With r2SCAN+rVV10, we obtain for Ge(BF₄)₂ (C2) a calculated nonpolar reference bandgap of 5.70 eV.
With r2SCAN, we obtain for Ca₂Zr₇O₁₆ (R3̄) (temperature: 600 K) a κ_lat of 2.8 W/mK, a lattice contribution to thermal conductivity in the isotopically pure limit of 2.8 W/mK, a phonon thermal conductivity κph in grains of size 100 nm of 2.5 W/mK, a phonon thermal diffusivity of 0.89 mm²/s, a CV of 3.10 MJ/(m³ K) and a heat-capacity-weighted mean anharmonic linewidth relative to frequency (%) of 6.4.
With r2SCAN and r2SCAN+rVV10, we obtain for dehydroxylated pyrophyllite (Al₂Si₄O₁₁) (P1̄) an εs of 5.
With r2SCAN, we obtain for ω-titanium (temperature: 600 K) (remark: metallic, and in good metals electrons carry most of the heat; by r2SCAN, their part is 13 W/(m K) at 300 K; the lattice part leaves out scattering by electrons, so may be too high) a κL,a of 6.1 W/mK, a κL along b of 6.1 W/mK and a κ_lat (c axis) of 15 W/mK.
Calculations on Zn₂MoO₄(TeO₃) (P2₁) with r2SCAN (remark: signs depend on the cell's orientation) yield a piezoelectric matrix element d34 (strain-charge form) of 6.3 pC/N and a piezoelectric matrix element d36 (strain-charge form) of 3.9 pC/N.
With r2SCAN, we obtain for NaCrSe2 (R-3m) (at 300 K) a cubic anharmonic force as a percentage of the harmonic force at classical thermal displacements of 19, a 4ph percentage of the scattering rate of heat-carrying modes of 16 and a coherences' conductivity κC as a percentage of total lattice thermal conductivity of 2.
With r2SCAN, we obtain for AgTiTeO₆ (C2/c) (temperature: 600 K) a κL,a of 4.0 W/mK, a κL along b of 3.5 W/mK and a κ_lat (c axis) of 1.9 W/mK.
Calculations on K3Cr(OH)6 (R-3c) with HSE06 yield an electronic dielectric constant of 2.48, an index of refraction (n) of 1.58, a n_max − n_min of 0.052, a normal-incidence reflectance below the band gap of 0.050 and an electronic polarizability αe of 14.3 Å³ per formula unit.
With r2SCAN with spin–orbit coupling, we obtain for negative charge carriers (e⁻) in Sr₂SnTe₂S₂ (P2₁/m) (remark: The undoped crystal's own electrons and holes change the coefficient by 10 μV/K or more up to 10¹⁸ per cm³ at 600 K and up to 10¹⁹ at 900 K, and the second set's often at heavier doping and lower temperature too. Those values hang on the gap, and on giving electrons and holes the same relaxation time. r2SCAN usually makes a gap too narrow. HSE06 gives these bands a gap of 0.87 eV) a S at carrier concentration 1e+18 cm⁻³ and T = 600 K of -490 uV/K, a S at carrier concentration 1e+19 cm⁻³ and T = 600 K of -324 uV/K, a S at carrier concentration 1e+20 cm⁻³ and T = 600 K of -147 uV/K and a S at carrier concentration 1e+21 cm⁻³ and T = 600 K of -54 uV/K.
Calculations on delafossite CuAlO2 (R-3m) (at 600 K) with r2SCAN yield a cubic anharmonic force as a percentage of the harmonic force at classical thermal displacements of 20, a 4ph percentage of the scattering rate of heat-carrying modes of 16 and a coherences' conductivity κC as a percentage of total lattice thermal conductivity of 1.
With r2SCAN, we obtain for BaSrAg2Se2F2 (P4mm) an εs of 15.
Calculations on monoclinic Dy2O3 (C2/m) with HSE06 yield an electronic dielectric constant of 3.89, an index of refraction (n) of 1.97, a n_max − n_min of 0.037, a normal-incidence reflectance below the band gap of 0.107 and an electronic polarizability αe of 8.01 Å³ per formula unit. Experiment gives it a refractive index of 2.035 (B, at 589 nm). Experiment gives Dy2O3 (Ia-3) an electronic permittivity of 3.42 (optical region, evaporated thin film).
With r2SCAN+U, we obtain for NiCoFeF₆ (P4₂nm) (temperature: 300 K) a 50% quantile of the κL-weighted phonon frequency distribution of 83 cm-1 and a 90% quantile of the κL-weighted phonon frequency distribution of 202 cm-1.
With r2SCAN, we obtain for MnPt (P4/mmm) a mean linear thermal expansivity at 100 K of 7.3 ppm/°C, a mean linear thermal expansivity at 200 K of 9.8 ppm/°C, a mean linear thermal expansivity at 300 K of 10.5 ppm/°C, a mean linear thermal expansivity at 400 K of 10.7 ppm/°C, a mean linear thermal expansivity at 500 K of 10.9 ppm/°C and a mean linear thermal expansivity at 700 K of 11.0 ppm/°C.
With r2SCAN, we obtain for magnesium hexafluorogermanate (R3̄) (temperature: 300 K) a median mean free path Λ of thermal energy carriers of 28 nm, a v_median of heat-carrying phonons of 3.1 km/s and a median lifetime of heat-carrying phonons of 8.3 ps.
With r2SCAN, we obtain for Sc₄RuAl₃ (P4/mmm) a root mean square atomic displacement (Sc, ∥ c, 298 K) of 0.087 Å, a u_rms of Sc perpendicular to c at 298 K of 0.079 Å, a root mean square atomic displacement (Ru, ∥ c, 298 K) of 0.087 Å, a u_rms of Ru perpendicular to c at 298 K of 0.063 Å, a root mean square atomic displacement (Al, ∥ c, 298 K) of 0.092 Å and a u_rms of Al perpendicular to c at 298 K of 0.096 Å.